Simulation summary

We ran r2SCAN meta-GGA on interstitial B in monoclinic HfO2 (space group P21/c) (charge +3) (remark: such values missed their lab check) and found that its O 1s BE(defective) − BE(pristine), initial state only, single atom, higher-valued of 2 kinds of site at 3.4 Å from the defect centre is 0.70 eV, its initial-state O 1s core-level binding energy shift relative to the pristine crystal for an atom 3.5 Å from the defect center is 0.86 eV and its initial-state O 1s core-level binding-energy shift relative to the perfect crystal, averaged over 2 atoms 3.6 Å from the defect center is 0.88 eV.

When gaseous CF3CHFCHF2⁺ (doublet, cation of: 1,1,1,2,3,3-hexafluoropropane) is calculated with ωB97X-D3(BJ), the shortest bond distance r(C–F) is 1.277 Å, the largest carbon–fluorine bond length is 1.328 Å, the r(C–H) is 1.098 Å, the length of the shortest C-C bond is 1.546 Å and the d$_{max}$(C–C bond) is 2.049 Å.